Computed values

Within DD-PBE0 on HSE06 geometries, Al on Ti's site in rutile TiO2 [P42/mnm] (charge 0, spin 1/2, about C1 symmetry, nucleus: Al with 6 O at 1.87 to 1.95 Å, part of the defect, 1.95 Å from the atom with the most spin) (remark: the isotropic part lacks core polarization) is found to have an isotropic ²⁷Al hyperfine coupling a of -18.0 MHz and an axial ²⁷Al hyperfine coupling b (A∥ = a + 2b) of 1.02 MHz.
Within PBEsol on HSE06 geometries, Al-site Ge in alpha-aluminum(III) oxide (charge -2, spin 1/2, about C3 symmetry, nucleus: Al with 6 O at 1.87 to 2.06 Å, 2.94 Å from the atom with the most spin) (remark: this charge is never the stable one; the isotropic part lacks core polarization) is found to have an isotropic ²⁷Al hyperfine coupling a of 67.2 MHz and an axial ²⁷Al hyperfine coupling b (A∥ = a + 2b) of 5.33 MHz.
Within DD-PBE0 on HSE06 geometries, the C-vacancy pair (C_N–V_N) in wurtzite aluminium nitride (charge -1, spin 1/2, about Cs symmetry, nucleus: Al with 2 N at 1.90 Å and 1 C at 1.92 Å, 3.15 Å from the atom with the most spin) (remark: the isotropic part lacks core polarization) is found to have an isotropic ²⁷Al hyperfine coupling a of 178 MHz and an axial ²⁷Al hyperfine coupling b (A∥ = a + 2b) of 12.2 MHz.